Calculated properties

Calculations on Zn2Mg7Ca3 (R-3m) with r2SCAN yield an interband ε2 (3 eV) of 5.5 and an interband ε2 (5 eV) of 2.6.